| compound | case | functional | remark | thermochemical threshold energy at 0 K [eV] |
|---|---|---|---|---|
| gas-phase dissociative ionization e⁻ + PhOMe → OPh⁺ + CH3 + 2 e⁻ | parent molecule: anisole | ωB97M-V//ωB97X-D3(BJ) | - | 11.29 |
| the gas-phase dissociative ionization e⁻ + Ru(dmbd)(CO)3 → Ru(CO)3 + dmbd⁺ + 2 e⁻ | dmbd: 2,3-dimethylbutadiene | ωB97M-V//ωB97X-D3(BJ) | not checked against measurements | 11.25 |